Compound; Symmetry; System; Method; Remark; Net spin moment of the cell [μB]; Largest spin moment on one atom [μB]
monoclinic HgTl2SnI4; #12; Mg_Tl defect, 25% Mg; LDA; doubtful: the cells may differ in a second way, such as a distortion that only some of them made, so their differences needn't come from the stated change; 0.998; 0.252
vacancy-ordered double perovskite rubidium hexaiodotellurate; #128; neutral V_I defect (3-fold site), 36-atom cell; r2SCAN; -; 1; 0.388
rhombohedral bismuth ferrite; -; Nb_Bi defect, 1 in 8; BEEF-vdW; doubtful: the moment doesn't fit the electron count, so bands are partly filled on this k-mesh; 1.838; 3.744
stannite copper zinc germanium sulfide; -; vanadium dopant on a Ge site, 1 in 4; r2SCAN+rVV10; -; 1; 1.230
rhombohedral BeCdZn2S4; #160; neutral Cu_i defect, 32-atom cell; PBEsol+D3(BJ); doubtful; 0.024; 0.002
ilmenite nickel titanate; -; Sc_Ti defect, 1 in 8; PBEsol; not the ground state; 15; 1.485
Ag4CdGe2S7; Cc; As substituting for S (site 2 of 7), 1 in 14; r2SCAN; -; 1; 0.265
Cs2KInCl6; Fm-3m; Cd substituting for In, 1 in 4; r2SCAN; -; 0.996; 0.125